Computed values

crystal; system; method; remark; thermochemical threshold energy at 0 K [eV]
gas-phase dissociative ionization e⁻ + La(iPrCp)3 → La(iPrCp)2 + iPrCp⁺ (rearranged) + 2 e⁻; -; r²SCAN-D4//ωB97X-D3(BJ); not checked against measurements; 11.04
gas-phase dissociative electron attachment e⁻ + SbHMe2 → SbHMe + CH3⁻; -; B2GP-PLYP-D3(BJ)//ωB97X-D3(BJ); not checked against measurements; 2.44
gas-phase dissociative electron attachment e⁻ + Te(SiMe3)F → TeF + SiMe3⁻; -; PBE0-D3(BJ)//ωB97X-D3(BJ); not checked against measurements; 2.10
gas-phase dissociative electron attachment e⁻ + Ir(iPr-amd)(CO)2 → Ir(CO)2 + iPr-amd⁻; iPr-amd: N,N'-diisopropylacetamidinato; PBE0-D3(BJ)//ωB97X-D3(BJ); not checked against measurements; 2.72